Calculated properties

With r²SCAN, we obtain for a (001) slab of Bi₄P₃Te [#6] (remark: perhaps lowered by a distortion) an E_surf of 0.23 J/m2. With r²SCAN, we obtain for a (022̄1) slab of TiSn₁₅S₃₂ [#166] (remark: may be polar) an E_surf of 0.44 J/m2. With r²SCAN, we obtain for a (100) slab of ZrZn₃ [#221] an E_surf of 1.46 J/m2. Calculations on a (311̄) slab of Cd₂Ge₂SbP₃ [#5] with r²SCAN+rVV10 (remark: may be polar) yield an E_surf of 0.82 J/m2. Calculations on the (103) surface of Ba11Sr4YO16 [I4/mmm] with r²SCAN yield an E_surf of 0.52 J/m2. Calculations on a (111) slab of TaFeAs [#62] with r²SCAN yield an E_surf of 1.31 J/m2. Calculations on a (100) slab of BaAuSn₃ [#107] with r²SCAN yield an E_surf of 0.52 J/m2. With r²SCAN+rVV10, we obtain for a (001) slab of ScCuIn₂ [#139] an E_surf of 1.12 J/m2. With RPBE, we obtain for a (101̄) slab of PtAu₂Sn₄ [#12] an E_surf of 0.50 J/m2. Calculations on the (10-11) surface of Y2Co17 [R-3m] (another cut) with r²SCAN yield an E_surf of 2.03 J/m2. With r²SCAN, we obtain for a (101) slab of ZrNi₂Rh [#123] an E_surf of 2.43 J/m2. With r²SCAN, we obtain for a (010) slab of Sr₂FeN₂ [#2] (remark: may be polar) an E_surf of 0.90 J/m2. With r²SCAN+rVV10, we obtain for a (021) slab of β-antimony(III) bromide an E_surf of 0.18 J/m2. With r²SCAN, we obtain for a (101̄1) slab of Er₂PdSi₃ [#191] an E_surf of 1.54 J/m2. Calculations on a (101̄0) slab of Y₂GaSe [#194] with r²SCAN+rVV10 yield an E_surf of 0.73 J/m2. Calculations on a (210) slab of Ti₂CrRh [#123] with r²SCAN yield an E_surf of 2.50 J/m2.